DFT results

DFT-PBEsol gives MgZn3O4 (Cc) (-3% biaxial strain in the (001) plane) a directional harmonic mean hole mass ⟨1/m<sub>h</sub>*⟩⁻¹ of 0.663 m_e, an energy relative to the unstrained structure of 11.72 meV atom⁻¹ and an average of the two in-plane principal stresses (tension taken as positive) of -5.019 GPa.
revPBE gives h-boron nitride (#194) (remark: doubtful) a directional harmonic mean hole mass ⟨1/m<sub>h</sub>*⟩⁻¹ of 1.012 m_e.
DFT-PBEsol gives Ge9Si (R3m) (-1.5% biaxial strain in the (0001) plane, other dimensions held) (remark: doubtful: the gap is so narrow that the bands may be inverted) a directional harmonic mean hole mass ⟨1/m<sub>h</sub>*⟩⁻¹ of 0.057 m_e.
DFT-PBE gives chalcopyrite beryllium silicon nitride (remark: doubtful) a directional harmonic mean hole mass ⟨1/m<sub>h</sub>*⟩⁻¹ of 0.683 m_e.
DFT-PBEsol predicts that SnSi<sub>4</sub>C<sub>5</sub> (#44) has a directional harmonic mean hole mass ⟨1/m<sub>h</sub>*⟩⁻¹ of 0.586 m_e, a Voigt–Reuss–Hill shear modulus of 158.4 GPa, a VRH-averaged elastic modulus E of 376.3 GPa, a ν<sub>VRH</sub> of 0.188 and an empirically predicted hardness H<sub>V</sub> of 23.93 GPa.
DFT (LDA) predicts that SrSe (strontium selenide) (#225) (shear strain of +3.6% between the [001] and [110] directions) has a directional harmonic mean hole mass ⟨1/m<sub>h</sub>*⟩⁻¹ of 0.401 m_e, an energy relative to the unstrained structure of 2.569 meV atom⁻¹ and a tangential stress of 0.794 GPa.
rev-vdW-DF2 gives GeF<sub>2</sub> (germanium difluoride) (#62) (remark: doubtful) a directional harmonic mean hole mass ⟨1/m<sub>h</sub>*⟩⁻¹ of 7.227 m_e.
r2SCAN+D3(BJ) predicts that KAg<sub>2</sub>PS<sub>4</sub> (#121) has a directional harmonic mean hole mass ⟨1/m<sub>h</sub>*⟩⁻¹ of 0.574 m_e.
DFT-PBE predicts that NaLaTi<sub>2</sub>O<sub>6</sub> (sodium lanthanum titanate) (#38) (at the lattice parameters of NaLaHf<sub>2</sub>O<sub>6</sub>) has a directional harmonic mean hole mass ⟨1/m<sub>h</sub>*⟩⁻¹ of 1.449 m_e.
DFT-PBE gives Hg<sub>2</sub>ZnTe<sub>3</sub> (#5) (+1% (001) biaxial strain) (remark: doubtful) a directional harmonic mean hole mass ⟨1/m<sub>h</sub>*⟩⁻¹ of 0.521 m_e.
AM05+U gives tetragonal SrTiO3 (I4/mcm) (-3% biaxial strain in the (001) plane, other dimensions held) (remark: doubtful) a directional harmonic mean hole mass ⟨1/m<sub>h</sub>*⟩⁻¹ of 1.676 m_e.
DFT-PBE predicts that SnHf<sub>3</sub>O<sub>8</sub> (#71) (at the lattice parameters of SnGe<sub>3</sub>O<sub>8</sub>) has a directional harmonic mean hole mass ⟨1/m<sub>h</sub>*⟩⁻¹ of 1.752 m_e.
DFT-PBEsol predicts that BaSrTi<sub>2</sub>O<sub>6</sub> (BST50) (#6) (+1.5% [010] uniaxial strain) (remark: doubtful: the cells may differ in a second way, such as a distortion that only some of them made, so their differences needn't come from the stated change) has a directional harmonic mean hole mass ⟨1/m<sub>h</sub>*⟩⁻¹ of 1.149 m_e, an energy relative to the unstrained structure of 2.129 meV atom⁻¹ and a uniaxial tensile stress (negative in compression) of 3.640 GPa.
GFN1-xTB (tight binding) predicts that GeSi<sub>7</sub>C<sub>8</sub> (#156) has a directional harmonic mean hole mass ⟨1/m<sub>h</sub>*⟩⁻¹ of 0.987 m_e.
DFT-PBEsol predicts that Ga3AlAs2P2 (Cm) has a directional harmonic mean hole mass ⟨1/m<sub>h</sub>*⟩⁻¹ of 0.174 m_e.
DFT-PBE gives B<sub>2</sub>NP (#156) a directional harmonic mean hole mass ⟨1/m<sub>h</sub>*⟩⁻¹ of 0.320 m_e, a Voigt–Reuss–Hill shear modulus of 185.3 GPa, a VRH-averaged elastic modulus E of 431.4 GPa, an elastic constant C<sub>11</sub> of 444.1 GPa and an elastic constant C<sub>12</sub> of 94.30 GPa.
optB88-vdW gives BAl3P2As2 (P3m1) a directional harmonic mean hole mass ⟨1/m<sub>h</sub>*⟩⁻¹ of 0.281 m_e, a Voigt–Reuss–Hill shear modulus of 50.21 GPa, a VRH-averaged elastic modulus E of 125.0 GPa, an elastic constant C<sub>11</sub> of 149.4 GPa and an elastic constant C<sub>12</sub> of 48.08 GPa.
DFT-r2SCAN predicts that SnWO<sub>5</sub> (#107) (at the lattice parameters of TiWO<sub>5</sub>) (remark: doubtful) has a directional harmonic mean hole mass ⟨1/m<sub>h</sub>*⟩⁻¹ of 1.401 m_e.
WC predicts that Al<sub>2</sub>AsSb (#156) has a directional harmonic mean hole mass ⟨1/m<sub>h</sub>*⟩⁻¹ of 0.216 m_e, a Voigt–Reuss–Hill shear modulus of 32.05 GPa, a VRH-averaged elastic modulus E of 81.66 GPa, an elastic constant C<sub>11</sub> of 107.1 GPa and an elastic constant C<sub>12</sub> of 40.87 GPa.
LDA (VWN)+SOC gives YGa<sub>2</sub>N<sub>3</sub> (#164) a directional harmonic mean hole mass ⟨1/m<sub>h</sub>*⟩⁻¹ of 0.700 m_e.
PBE+D3(BJ) gives demicheleite-(Cl) (bismuth sulfochloride) (#62) (+1% (001) biaxial strain) a directional harmonic mean hole mass ⟨1/m<sub>h</sub>*⟩⁻¹ of 0.749 m_e, an energy relative to the unstrained structure of 0.529 meV atom⁻¹ and an average of the two in-plane principal stresses (tension taken as positive) of 0.356 GPa.
AM05 predicts that Ba2ZrTiO6 (Fm-3m) has a directional harmonic mean hole mass ⟨1/m<sub>h</sub>*⟩⁻¹ of 1.147 m_e.
GFN1-xTB (tight binding) predicts that W<sub>3</sub>MoSe<sub>8</sub> (#187) (remark: doubtful: it relaxed to a cell whose proportions differ from the given one's by over 8%) has a directional harmonic mean hole mass ⟨1/m<sub>h</sub>*⟩⁻¹ of 0.797 m_e, a Voigt–Reuss–Hill shear modulus of 34.81 GPa, a VRH-averaged elastic modulus E of 85.29 GPa, an elastic constant C<sub>11</sub> of 167.7 GPa and an elastic constant C<sub>12</sub> of 24.02 GPa.
mBJ predicts that BaSrZr<sub>2</sub>O<sub>6</sub> (#63) (-0.8% (001) biaxial strain) (remark: doubtful) has a directional harmonic mean hole mass ⟨1/m<sub>h</sub>*⟩⁻¹ of 2.496 m_e.